Computed values

compound	space group	functional	result
OsBr6F2	P21/c	r2SCAN+rVV10 shifted to the HSE06 gap	refractive index at 589 nm (at 24° from c) 1.97; refractive index at 589 nm (along b) 2.83; refractive index at 589 nm (at 42° from a) 3.75
hexagonal Zn3PtRh2Zr3	No. 189	DFT-r2SCAN	field gradient Vzz (Zr) -2.20 ×10²¹ V/m²; field gradient's asymmetry (Zr) 0.86; quadrupole coupling size (Zr) 9.36 MHz; highest NQR line (Zr) 2.54 MHz; field gradient Vzz (Rh) 13.1 ×10²¹ V/m²; field gradient's asymmetry (Rh) 0.00
tetragonal SnCd2S4	No. 82	r2SCAN+rVV10 shifted to the HSE06 gap	calculated onset above band gap 0.04 eV; onset of direct absorption at 10 per μm 3.38 eV; direct absorption at 589 nm 0.00 per μm; efficiency of an ideal solar cell 0.5 μm thick by direct absorption 13.5 %
CaMgGa4	Immm	DFT-r2SCAN	states at the Fermi level per eV per atom of its element (Ca 3d) 0.33; states at the Fermi level per eV per atom of its element (Ga 4s) 0.053; states at the Fermi level per eV per atom of its element (Ga 4p) 0.23